First-principles data

| compound | space group | method | theoretical bandgap energy [eV] |
|---|---|---|---|
| GaSc | Cmcm | r2SCAN meta-GGA | 0.00 |
| ScK5S4 | I-4 | HSE06 hybrid DFT | 2.98 |